HSE06 predicts that Na<sub>2</sub>LiRhH<sub>6</sub> (space group P-3m1) (-0.8% biaxial strain parallel to (0001)) has a (0001) out-of-plane strain of -0.136 %.
r2SCAN predicts that Zr3TaC2N2 (space group R-3m) (-1.5% biaxial strain in the (0001) plane) has a (0001) out-of-plane strain of 1.051 %.
r2SCAN gives YAgSeS (space group P3m1) (-1% biaxial strain parallel to (0001)) a (0001) out-of-plane strain of 0.967 %.
HSE06 predicts that Cd2Mg3S2Te3 (space group R3m) (+1% biaxial strain in the (0001) plane) has a (0001) out-of-plane strain of -0.750 %.
r2SCAN predicts that YAl2 (space group P6/mmm) (-1% biaxial strain in the (0001) plane) has a (0001) out-of-plane strain of 1.062 %.
r2SCAN predicts that Rb2AgRhH6 (space group P-3m1) (-1.5% biaxial strain in the (0001) plane) has a (0001) out-of-plane strain of 0.029 %.
rVV10 predicts that Ge<sub>5</sub>SnS<sub>5</sub>Te (space group P3m1) (-1.2% biaxial strain parallel to (0001)) (remark: doubtful) has a (0001) out-of-plane strain of 1.765 %.
r2SCAN+D3(BJ) predicts that HfZrPtS6 (space group P3m1) (+0.75% biaxial strain in the (0001) plane) has a (0001) out-of-plane strain of -0.513 %.
r2SCAN predicts that SnSi<sub>2</sub> (space group P3m1) (+1.2% biaxial strain parallel to (0001)) has a (0001) out-of-plane strain of -0.492 %.
HSE06 gives Rb2NaP (space group P63/mmc) (-1.5% biaxial strain in the (0001) plane) a (0001) out-of-plane strain of 2.119 %.
r2SCAN predicts that Pt<sub>2</sub>Cu<sub>3</sub> (space group R-3m) (-1.2% biaxial strain parallel to (0001)) has a (0001) out-of-plane strain of 1.086 %.
r2SCAN predicts that In4NP3 (space group R3m) (+1% biaxial strain in the (0001) plane) has a (0001) out-of-plane strain of -0.596 %.
r2SCAN predicts that HfV<sub>2</sub>Rh<sub>9</sub> (space group P-3m1) (+0.8% biaxial strain parallel to (0001)) has a (0001) out-of-plane strain of -0.422 %.
r2SCAN predicts that Ba<sub>2</sub>ZnH<sub>6</sub> (space group P-3m1) (+1.2% biaxial strain parallel to (0001)) has a (0001) out-of-plane strain of -0.571 %.
PBEsol predicts that TiAg<sub>3</sub> (space group P6<sub>3</sub>/mmc) (+2% biaxial strain parallel to (0001)) has a (0001) out-of-plane strain of -1.494 %.
HSE06 gives CsPbBr3 (space group R-3c) (+1.5% biaxial strain in the (0001) plane) a (0001) out-of-plane strain of -1.960 %.
r2SCAN gives Hf<sub>2</sub>Mn<sub>3</sub>Ga (space group R-3m) (+0.5% biaxial strain parallel to (0001)) a (0001) out-of-plane strain of -0.387 %.
r2SCAN predicts that ordered In<sub>0.2</sub>Al<sub>0.8</sub>N (space group R-3m) (-1.6% biaxial strain parallel to (0001)) has a (0001) out-of-plane strain of 0.385 %.
r2SCAN predicts that ZnMoN<sub>2</sub> (space group P6<sub>3</sub>/mmc) (+1% biaxial strain parallel to (0001)) has a (0001) out-of-plane strain of -0.498 %.
r2SCAN+D3(BJ) predicts that VSn<sub>2</sub>S<sub>3</sub>Se<sub>3</sub> (space group R3) (-1.2% biaxial strain parallel to (0001)) has a (0001) out-of-plane strain of 1.054 %.
HSE06 predicts that CsZn2BO3Cl2 (space group R32) (-1% biaxial strain in the (0001) plane) has a (0001) out-of-plane strain of 1.262 %.
rVV10 predicts that SnBi<sub>2</sub>Se<sub>2</sub>Te<sub>2</sub> (space group R3m) (-0.8% biaxial strain parallel to (0001)) has a (0001) out-of-plane strain of 0.922 %.
r2SCAN gives PbSnS2 (space group R-3m) (+1% biaxial strain in the (0001) plane) a (0001) out-of-plane strain of -1.109 %.
r2SCAN+D3(BJ) gives Zr<sub>3</sub>SSe<sub>5</sub> (space group P3m1) (+1% biaxial strain parallel to (0001)) a (0001) out-of-plane strain of -0.479 %.